Calculated properties

Q: What does r2SCAN give for a Ga atom (neighbours O at 1.82, 1.85 and 1.89 Å; nearest metal Zn at 2.71 Å; 1.74 Å from the defect) with the most spin in its sphere at an O vacancy (charge +1; the missing O was bonded to 1 In, 1 Ga and 1 Zn; nearest metals Ga at 1.7 Å, In at 2.2 Å, Zn at 3.0 Å, Zn at 3.4 Å and Zn at 3.8 Å) in amorphous InGaZnO4 of low density (5.24 g/cm³) (remark: a learned potential made the glass; this form is never the stable one in HSE06)?
A: The net s spin on the atom (in its PAW sphere) is 0.092 electrons, the net p spin on the atom (in its PAW sphere) is 0.112 electrons and the net d spin on the atom (in its PAW sphere) is 0.003 electrons.

Task: estimate the HSE06 on r2SCAN geometries result for an O atom (neighbours Zn at 1.97 Å (which has 4 O), Zn at 1.98 Å (4 O), In at 2.14 Å (5 O), In at 2.22 Å (5 O); 2.64 Å from the defect) at interstitial H (charge 0; as H on metal; nearest metals Zn at 1.7 Å, In at 2.4 Å, Zn at 3.0 Å, In at 3.2 Å and Zn at 3.2 Å) in amorphous indium gallium zinc oxide with an atomic ratio of In:Ga:Zn = 4:2:3 (remark: a learned potential made the glass; the structure isn't a minimum in HSE06; this form is never the stable one in HSE06).
Answer: net s spin on the atom (in its PAW sphere) 0.003 electrons and net p spin on the atom (in its PAW sphere) 0.060 electrons

Q: What does LAK on r2SCAN geometries give for an In atom (neighbours O at 2.10, 2.18, 2.19, 2.20, 2.24 and 2.35 Å; nearest metal In at 3.12 Å; 2.69 Å from the defect) at interstitial H (charge 0; as H on metal; nearest metals Zn at 1.8 Å, In at 2.0 Å, In at 2.7 Å, Zn at 2.9 Å and Zn at 3.6 Å) in amorphous In-Ga-Zn oxide (In:Ga:Zn = 5:1:3) (remark: a learned potential made the glass; the structure isn't a minimum in HSE06; this form is never the stable one in HSE06)?
A: The net s spin on the atom (in its PAW sphere) is -0.003 electrons, the net p spin on the atom (in its PAW sphere) is -0.003 electrons and the net d spin on the atom (in its PAW sphere) is 0.000 electrons.

Q: What does r2SCAN give for a Ga atom (neighbours O at 1.82, 1.83, 1.89 and 1.93 Å; nearest metal Ga at 3.08 Å; 2.25 Å from the defect) at interstitial H (charge 0; as H on metal; nearest metals Ga at 1.8 Å, Ga at 2.2 Å, Ga at 2.6 Å, Ga at 2.8 Å and Ga at 3.4 Å) in Ga2O3 with an amorphous structure (remark: a learned potential made the glass; this form is never the stable one in HSE06)?
A: The net s spin on the atom (in its PAW sphere) is -0.005 electrons, the net p spin on the atom (in its PAW sphere) is -0.008 electrons and the net d spin on the atom (in its PAW sphere) is 0.001 electrons.

Q: What does HSE06 on r2SCAN geometries give for an H atom (neighbours Ga at 1.68 Å (which has 2 O), Ga at 1.74 Å (4 O); nearest O at 2.52 and 2.67 Å) at an O vacancy holding one H (charge 0; as H on metal; the missing O was bonded to 3 Ga; nearest metals Ga at 1.6 Å, Ga at 1.8 Å, Ga at 2.3 Å, Ga at 3.4 Å and Ga at 3.5 Å) in amorphous Ga-Zn-O with Ga:Zn = 5:1 (remark: a learned potential made the glass; this form is never the stable one in HSE06)?
A: The net s spin on the atom (in its PAW sphere) is 0.035 electrons.

Q: What does r2SCAN give for a Ga atom (neighbours O at 1.89, 1.93, 1.98 and 2.18 Å; nearest metal Ga at 2.68 Å; 5.16 Å from the defect) with the most spin in its sphere at an O vacancy holding one H (charge 0; as H on metal; the missing O was bonded to 2 Ga; nearest metals Ga at 1.8 Å, Ga at 2.5 Å, Zn at 2.7 Å, Ga at 2.8 Å and Zn at 3.0 Å) in amorphous indium gallium zinc oxide with an atomic ratio of In:Ga:Zn = 1:4:1 (remark: a learned potential made the glass; this form is never the stable one in HSE06)?
A: The net s spin on the atom (in its PAW sphere) is 0.137 electrons, the net p spin on the atom (in its PAW sphere) is 0.094 electrons and the net d spin on the atom (in its PAW sphere) is 0.005 electrons.

Q: What does r2SCAN give for a Ga atom (neighbours O at 1.81, 1.84, 1.85 and 1.89 Å; nearest metal Ga at 3.08 Å; 4.64 Å from the defect) at an O vacancy (charge +1; the missing O was bonded to 3 Ga; nearest metals Ga at 2.0 Å, Ga at 2.0 Å, Ga at 2.4 Å, In at 3.4 Å and Ga at 3.7 Å) in amorphous In-Ga-O with In:Ga = 1:1 (remark: a learned potential made the glass; it may ionize in a larger cell; this form is never the stable one in HSE06)?
A: The net s spin on the atom (in its PAW sphere) is 0.007 electrons, the net p spin on the atom (in its PAW sphere) is 0.005 electrons and the net d spin on the atom (in its PAW sphere) is 0.001 electrons.

Q: What does HSE06 on r2SCAN geometries give for a Ga atom (neighbours O at 1.88, 1.88 and 1.88 Å; nearest metal Ga at 3.01 Å; 2.19 Å from the defect) with the most spin in its sphere at an O vacancy (charge +1; the missing O was bonded to 2 Ga and 1 Zn; nearest metals Ga at 1.8 Å, Zn at 2.1 Å, Ga at 2.2 Å, Zn at 2.8 Å and Ga at 3.2 Å) in amorphous indium gallium zinc oxide with an atomic ratio of In:Ga:Zn = 2:3:1 (remark: a learned potential made the glass; it may ionize in a larger cell; this form is never the stable one in HSE06)?
A: The net s spin on the atom (in its PAW sphere) is 0.144 electrons, the net p spin on the atom (in its PAW sphere) is 0.097 electrons and the net d spin on the atom (in its PAW sphere) is 0.008 electrons.

Task: estimate the r2SCAN result for an In atom (neighbours O at 2.06, 2.09, 2.11, 2.13 and 2.17 Å; nearest metal Ga at 2.86 Å; 4.71 Å from the defect) at an O vacancy holding one H (charge 0; as H on metal; the missing O was bonded to 1 In and 3 Zn; nearest metals Zn at 1.9 Å, Zn at 2.2 Å, In at 2.2 Å, Zn at 2.4 Å and Zn at 3.2 Å) in amorphous indium gallium zinc oxide with an atomic ratio of In:Ga:Zn = 2:1:3 (remark: a learned potential made the glass; it may ionize in a larger cell; this form is never the stable one in HSE06).
Answer: net s spin on the atom (in its PAW sphere) 0.004 electrons, net p spin on the atom (in its PAW sphere) 0.003 electrons and net d spin on the atom (in its PAW sphere) 0.001 electrons

Q: What does r2SCAN give for a Zn atom (neighbours O at 1.91, 1.91 and 2.00 Å; nearest metal Zn at 2.80 Å; 4.52 Å from the defect) at an O vacancy (charge +1; the missing O was bonded to 2 Ga and 1 Zn; nearest metals Ga at 1.9 Å, Zn at 1.9 Å, Ga at 2.5 Å, Zn at 3.0 Å and Ga at 3.4 Å) in amorphous Ga-Zn-O with Ga:Zn = 1:1 (remark: a learned potential made the glass; this form is never the stable one in HSE06)?
A: The net s spin on the atom (in its PAW sphere) is 0.001 electrons, the net p spin on the atom (in its PAW sphere) is 0.001 electrons and the net d spin on the atom (in its PAW sphere) is 0.001 electrons.

Task: estimate the LAK on r2SCAN geometries result for an O atom (neighbours Ga at 1.96 Å (which has 3 O), In at 2.15 Å (4 O), In at 2.23 Å (5 O), In at 2.35 Å (6 O); 2.56 Å from the defect) at an O vacancy holding one H (charge 0; as H on metal; the missing O was bonded to 3 In and 1 Ga; nearest metals Ga at 1.6 Å, In at 2.3 Å, In at 2.5 Å, In at 3.6 Å and Ga at 3.8 Å) in amorphous indium gallium zinc oxide with an atomic ratio of In:Ga:Zn = 3:1:1 (remark: a learned potential made the glass; it may ionize in a larger cell; this form is never the stable one in HSE06).
Answer: net s spin on the atom (in its PAW sphere) 0.013 electrons and net p spin on the atom (in its PAW sphere) 0.064 electrons

Task: estimate the LAK on r2SCAN geometries result for an O atom (neighbours Zn at 1.99 Å (which has 4 O), Ga at 2.06 Å (5 O), In at 2.22 Å (5 O), In at 2.39 Å (4 O); 3.49 Å from the defect) at an O vacancy holding one H (charge 0; as H on metal; the missing O was bonded to 1 In, 1 Ga and 1 Zn; nearest metals Zn at 1.9 Å, In at 2.2 Å, Ga at 2.9 Å, Zn at 3.3 Å and Zn at 3.7 Å) in amorphous indium gallium zinc oxide with an atomic ratio of In:Ga:Zn = 1:3:2 (remark: a learned potential made the glass; this form is never the stable one in HSE06).
Answer: net s spin on the atom (in its PAW sphere) 0.005 electrons and net p spin on the atom (in its PAW sphere) 0.055 electrons

Task: estimate the HSE06 on r2SCAN geometries result for a Ga atom (neighbours O at 1.81, 1.84, 1.89, 2.01 and 2.34 Å; nearest metal Zn at 2.86 Å; 4.71 Å from the defect) at an O vacancy (charge +1; the missing O was bonded to 2 Ga and 1 Zn; nearest metals Ga at 1.4 Å, Ga at 1.8 Å, Zn at 2.6 Å, Ga at 3.5 Å and Zn at 3.6 Å) in amorphous Ga-Zn-O with Ga:Zn = 2:1 (remark: a learned potential made the glass; this form is never the stable one in HSE06).
Answer: net s spin on the atom (in its PAW sphere) 0.003 electrons, net p spin on the atom (in its PAW sphere) 0.004 electrons and net d spin on the atom (in its PAW sphere) 0.001 electrons

Task: estimate the LAK on r2SCAN geometries result for a Ga atom (neighbours O at 1.79, 1.84 and 1.87 Å; nearest metal Ga at 2.62 Å; 2.55 Å from the defect) with the most spin in its sphere at an O vacancy (charge +1; the missing O was bonded to 1 Ga and 3 Zn; nearest metals Zn at 2.1 Å, Zn at 2.2 Å, Zn at 2.5 Å, Ga at 2.5 Å and Ga at 3.1 Å) in amorphous In-Ga-Zn oxide (In:Ga:Zn = 1:3:6) (remark: a learned potential made the glass; this form is never the stable one in HSE06).
Answer: net s spin on the atom (in its PAW sphere) 0.055 electrons, net p spin on the atom (in its PAW sphere) 0.103 electrons and net d spin on the atom (in its PAW sphere) 0.019 electrons

Task: estimate the LAK on r2SCAN geometries result for an O atom (neighbours Zn at 1.90 Å (which has 4 O), Zn at 1.92 Å (4 O), Zn at 1.95 Å (3 O), Zn at 2.07 Å (4 O); 3.65 Å from the defect) at an O vacancy holding one H (charge 0; as H on metal; the missing O was bonded to 1 Ga and 3 Zn; nearest metals Ga at 1.8 Å, Zn at 2.1 Å, Zn at 2.2 Å, Zn at 3.0 Å and Ga at 3.3 Å) in amorphous Ga-Zn oxide (Ga:Zn = 1:2) (remark: a learned potential made the glass; this form is never the stable one in HSE06).
Answer: net s spin on the atom (in its PAW sphere) 0.004 electrons and net p spin on the atom (in its PAW sphere) 0.045 electrons

Task: estimate the LAK on r2SCAN geometries result for a Zn atom (neighbours O at 1.87, 1.91 and 2.01 Å; nearest metal Ga at 3.11 Å; 2.41 Å from the defect) at an O vacancy (charge +1; the missing O was bonded to 1 In, 2 Ga and 1 Zn; nearest metals Ga at 1.8 Å, In at 2.4 Å, Ga at 2.4 Å, Zn at 2.4 Å and Ga at 3.5 Å) in amorphous indium gallium zinc oxide with an atomic ratio of In:Ga:Zn = 1:2:1 (remark: a learned potential made the glass; this form is never the stable one in HSE06).
Answer: net s spin on the atom (in its PAW sphere) 0.001 electrons, net p spin on the atom (in its PAW sphere) 0.005 electrons and net d spin on the atom (in its PAW sphere) 0.007 electrons

Task: estimate the LAK on r2SCAN geometries result for an H atom (neighbours Zn at 1.80 Å (which has 4 O), In at 2.29 Å (5 O), In at 2.41 Å (4 O); nearest O at 2.33 and 2.47 Å) with the most spin in its sphere at an O vacancy holding two H (charge +1; as two H on metals; the missing O was bonded to 3 In and 1 Zn; nearest metals In at 2.2 Å, In at 2.2 Å, In at 2.5 Å, Zn at 2.6 Å and In at 3.3 Å) in amorphous In-Zn oxide (In:Zn = 2:1) (remark: a learned potential made the glass; the structure isn't a minimum in HSE06; this form is never the stable one in HSE06).
Answer: net s spin on the atom (in its PAW sphere) 0.200 electrons

Q: What does HSE06 on r2SCAN geometries give for an In atom (neighbours O at 2.06, 2.09, 2.11 and 2.32 Å; nearest metal Ga at 3.13 Å; 1.92 Å from the defect) with the most spin in its sphere at an O vacancy (charge +1; the missing O was bonded to 4 In; nearest metals In at 1.9 Å, In at 2.3 Å, In at 2.5 Å, In at 2.7 Å and In at 3.6 Å) in amorphous indium gallium zinc oxide with an atomic ratio of In:Ga:Zn = 2:1:1 (remark: a learned potential made the glass; this form is never the stable one in HSE06)?
A: The net s spin on the atom (in its PAW sphere) is 0.089 electrons, the net p spin on the atom (in its PAW sphere) is 0.074 electrons and the net d spin on the atom (in its PAW sphere) is 0.007 electrons.

Task: estimate the r2SCAN result for a Zn atom (neighbours O at 1.91, 2.00 and 2.03 Å; nearest metal Zn at 2.79 Å; 2.1 Å from the defect) at an O vacancy (charge +1; the missing O was bonded to 4 Zn; nearest metals Zn at 1.8 Å, Zn at 2.1 Å, Zn at 2.3 Å, Zn at 2.6 Å and Zn at 3.6 Å) in amorphous In-Zn-O with In:Zn = 1:5 (remark: a learned potential made the glass; it may ionize in a larger cell; this form is never the stable one in HSE06).
Answer: net s spin on the atom (in its PAW sphere) 0.005 electrons, net p spin on the atom (in its PAW sphere) 0.012 electrons and net d spin on the atom (in its PAW sphere) 0.018 electrons

Q: What does r2SCAN give for a Ga atom (neighbours O at 1.80, 1.85 and 1.87 Å; nearest metal Ga at 2.90 Å; 1.66 Å from the defect) at an O vacancy (charge +1; the missing O was bonded to 3 Ga; nearest metals Ga at 1.7 Å, Ga at 1.9 Å, Ga at 2.2 Å, Ga at 3.4 Å and Ga at 3.5 Å) in amorphous In-Ga oxide (In:Ga = 1:5) (remark: a learned potential made the glass; this form is never the stable one in HSE06)?
A: The net s spin on the atom (in its PAW sphere) is 0.050 electrons, the net p spin on the atom (in its PAW sphere) is 0.070 electrons and the net d spin on the atom (in its PAW sphere) is 0.015 electrons.